First-principles data

an O vacancy in amorphous InGaZnO4 of low density (5.53 g/cm³), 168-atom sample no. 4 / HISS + transition-state theory with r2SCAN prefactors (remark: a learned potential made the glass; not checked against measurements; corrected for the glass's own relaxation) / log10 of the defect diffusion coefficient in cm²/s for charge state +2 at 100 °C -19.1 / log10 of the defect diffusion coefficient in cm²/s for charge state +2 at 200 °C -15.0 / log10 of the defect diffusion coefficient in cm²/s for charge state +2 at 300 °C -12.4 / log10 of the defect diffusion coefficient in cm²/s for charge state +2 at 400 °C -10.7
an O vacancy in amorphous Ga-Zn oxide (Ga:Zn = 5:1), 174-atom sample no. 2 / HSE06 + transition-state theory with r2SCAN prefactors (remark: a learned potential made the glass; not checked against measurements) / log10 of the defect diffusion coefficient in cm²/s at 100 °C, with the Fermi level at the CBM and trapping at charge 0 -30.7 / log10 of the defect diffusion coefficient in cm²/s at 200 °C, with the Fermi level at the CBM and trapping at charge 0 -24.2 / log10 of the defect diffusion coefficient in cm²/s at 300 °C, with the Fermi level at the CBM and trapping at charge 0 -20.0 / log10 of the defect diffusion coefficient in cm²/s at 400 °C, with the Fermi level at the CBM and trapping at charge 0 -17.1
O vacancy in amorphous In–Ga–Zn–O with a cation ratio In:Ga:Zn of 1:3:2, 168-atom model no. 1 / DD-PBE0 + transition-state theory with r2SCAN prefactors (remark: a learned potential made the glass; not checked against measurements; corrected for the glass's own relaxation) / log10 of the defect diffusion coefficient in cm²/s for charge state +2 at 100 °C -24.1 / log10 of the defect diffusion coefficient in cm²/s for charge state +2 at 200 °C -19.3 / log10 of the defect diffusion coefficient in cm²/s for charge state +2 at 300 °C -16.2 / log10 of the defect diffusion coefficient in cm²/s for charge state +2 at 400 °C -14.0
O vacancy in amorphous In–Ga–Zn–O with a cation ratio In:Ga:Zn of 1:1:4, 156-atom model no. 1 / DD-PBE0 + transition-state theory with r2SCAN prefactors (remark: a learned potential made the glass; not checked against measurements) / log10 of the defect diffusion coefficient in cm²/s at 100 °C, with the Fermi level at the CBM and trapping at charge 0 -32.5 / log10 of the defect diffusion coefficient in cm²/s at 200 °C, with the Fermi level at the CBM and trapping at charge 0 -25.7 / log10 of the defect diffusion coefficient in cm²/s at 300 °C, with the Fermi level at the CBM and trapping at charge 0 -21.2 / log10 of the defect diffusion coefficient in cm²/s at 400 °C, with the Fermi level at the CBM and trapping at charge 0 -18.1